HISS+SOC gives PtIrSi (P4/nmm) (on the lattice of PtNiSi) a computed bandgap energy of 0.00 eV. rVV10 predicts that BaPbGa2Al2Se8 (P422) has a computed bandgap energy of 1.82 eV. HSE06 hybrid DFT predicts that SrCaSn2O6 (No. 44) (on the lattice of SrPbSn2O6) has a computed bandgap energy of 3.34 eV. HISS predicts that Hf2TaSn (No. 63) has a computed bandgap energy of 0.00 eV.